DFT results

Compound & Space group & System & Functional & Remark & Result \\
\hline
CdAl4P4S & Cm & - & MS0 & - & median energy of the optical transitions 5.706 eV \\
tetragonal Sr$_3$Zr$_2$RuO$_9$ & No. 123 & Sr-site Ca (site 1 of 2), 1 in 6 & r²SCAN & - & substitution energy 0.68 eV \\
Ba2AgCu & R3m & - & SG4 & - & density of states within about 0.2 eV of the Fermi level 0.684 states/eV per atom; mean Fermi velocity 3.629 10⁵ m/s \\
rhombohedral Mn$_3$Fe$_4$ & No. 146 & Fe-site Al (site 2 of 2), 1 in 20 & PBEsol & doubtful & density of states within about 0.4 eV of the Fermi level 1.318 states/eV per atom; spin polarisation near the Fermi level 34.67 %; net spin moment of the cell 47.96 μB; largest spin moment on one atom 2.150 μB \\
rhombohedral Sc$_4$RhPd$_2$Ag & No. 166 & (10$\bar{1}$0) face, 6.7 Å film & HISS & doubtful: it includes the strain energy of another functional's geometry & surface energy 1.48 J/m2 \\
Sc3As2 & Pnma & neutral As vacancy (7-fold site), 40-atom cell, As-rich & PBEsol & - & formation energy 4.13 eV \\
trigonal Pb$_2$CdSe$_3$ & No. 164 & neutral Pb antisite on the Cd site, 24-atom cell & PBEsol & - & calculated gap between filled and empty levels 0.019 eV \\
β-Sr$_2$SiO$_4$ & - & - & DD-r²SCANH & - & calculated widest gap near the Fermi level 8.180 eV; calculated gap between filled and empty levels 8.180 eV \\
monoclinic ZrCl$_2$Br$_2$ & No. 13 & - & PET-MAD-S 1.6+D3(BJ) (machine-learned potential) & - & volume 30.1 Å³/atom \\
Rb2Hg2SnI4 & I4/mmm & - & r²SCAN & - & volume 40.8 Å³/atom \\
alpha-B$_{2}$CuO$_{6}$Sr$_{2}$ & - & neutral O vacancy (site 2 of 3), 44-atom supercell & PBEsol & - & net spin moment of the cell 2 μB; largest spin moment on one atom 0.571 μB \\
hexagonal MnRh$_6$SiAs$_3$ & No. 187 & neutral As antisite on the Rh site (4-fold site), 33-atom cell, from the pure elements & r²SCAN & - & formation energy 3.33 eV \\
tetragonal Mg$_3$La$_4$Sc & No. 123 & (110) face, 13.7 Å film & r²SCAN & - & calculated band gap 0.00 eV \\
trigonal UV$_2$O$_6$ & No. 162 & neutral H interstitial, 27-atom cell, from the pure elements & HSE06 & doubtful: it includes the strain energy of another functional's geometry & formation energy -1.75 eV \\
trigonal AgAu$_{11}$Zn$_6$Ga$_{12}$ & No. 157 & - & r²SCAN & - & lattice constant a 6.995 Å; lattice constant c 13.17 Å \\
hexagonal Mg$_2$NiSi & No. 194 & (10$\bar{1}$0) face, 3.5 Å film & r²SCAN & - & mean distance to the nearest neighbour 2.291 Å; distance between the film's outermost nuclei 2.696 Å; shortest distance between two atoms 2.048 Å \\
ScIrGa & Pnma & (001) surface, 11.2 Å film & HSE06 & - & density of states within about 0.2 eV of the Fermi level 0.399 states/eV per atom \\
Y5PtSe4 & I4/mmm & (100) surface, 4.0 Å film & r²SCAN & - & work function 3.14 eV \\
V5Au & Cmmm & neutral V-on-Au antisite, 24-atom cell & PBEsol & - & density of states within about 0.4 eV of the Fermi level 1.074 states/eV per atom \\
rhombohedral CuInS$_2$ & No. 160 & (11$\bar{2}$0) face, 5.8 Å film & r²SCAN+D4 & - & surface energy 0.57 J/m2 \\
monoclinic InGa$_2$B$_2$Sb$_5$ & No. 8 & neutral Ga vacancy (site 2 of 2), 30-atom cell, from the pure elements & r²SCAN & doubtful: it includes the strain energy of another functional's geometry & formation energy 1.27 eV \\
tetragonal LiSr$_4$Ta$_2$NbO$_{12}$ & No. 139 & - & HSE06 & doubtful: the cell and its end members may not have kept one structure & energy of mixing from LiSr4Ta3O12 and LiSr4Nb3O12 in the Im-3m structure -0.265 meV/atom \\
RbScTe2 & P63/mmc & (11-20) surface, 8.5 Å film & r²SCAN & - & ionization potential 4.51 eV \\
monoclinic Ir$_7$NiSn$_3$Ge & No. 8 & - & PBEsol & - & formation energy -0.02 eV/atom \\